## trigonal HgZn3S3Se (space group No. 156)
HSE06@PBE results
calculated band gap: 1.08 eV

## monoclinic C4H6 (space group No. 12)
SCAN0 results
calculated smallest direct gap: 7.299 eV

## trigonal ScAl6GaN8 (space group No. 156), +2.4% uniaxial strain along [0001]
DD-RSH-CAM results
calculated smallest direct gap: 5.009 eV
median photon energy of the optical transitions: 10.53 eV

## tetragonal Ru2CoAl (space group No. 123)
r2SCAN results
density ρ: 9.232 g/cm^3
⟨dNN⟩: 2.562 Å
a-axis lattice constant: 4.180 Å
lattice parameter c: 2.965 Å
average nearest-neighbor distance at the 8-coordinate Co site: 2.562 Å

## zinc blende SiGe
GFN1-xTB (tight binding) results
energy relative to the ordered P4322 structure: 19.02 meV/atom

## CaCuFeGe2 (space group I-4m2)
PBEsol results
remark: not the ground state
mean atomic volume: 16.8 A^3/atom

## rhombohedral Zr2VAl3 (space group No. 166), spins alternating (10-11) planes
PBEsol results
mean atomic volume: 17.3 A^3/atom

## Sc4NiPt3Cu4Sn4 (space group P-43m), +3% biaxial strain in the (001) plane, other dimensions held
PBEsol results
density of states N(E) averaged over approximately EF ± 0.4 eV: 0.388 states/eV per atom
avg. in-plane stress (+ = tension): 7.009 GPa

## rhombohedral Ru2Ag2Co (space group No. 160)
MACE-MPA-0 (machine-learned potential) results
softest optical mode frequency at q = 0 (negative if unstable): 46.16 cm⁻¹

## orthorhombic SnPbGe4Si10 (space group No. 38), -0.75% biaxial strain in the (010) plane
PET-OMAD-S (machine-learned potential) results
E(ε) − E(0): 1.256 meV/atom
avg. in-plane stress (+ = tension): -1.143 GPa

## GeAsSe (space group Pnna)
rev-vdW-DF2 results
formation energy from the elements: -0.14 eV/atom

## rhombohedral RuCoNi2Si8 (space group No. 166), at 12 GPa
r2SCAN results
calculated band gap: 0.00 eV